Computed values

Langmuir–Hinshelwood reaction between MoO2(NH2)Cl2* and H* giving MoO2(NH2)Cl* and HCl* on Mo/N-terminated beta-Mo2N(001); r2SCAN+rVV10//rev-vdW-DF2 (remark: this method puts whole depositions too far uphill); energy change of the surface reaction, each species adsorbed on its own 0.90 eV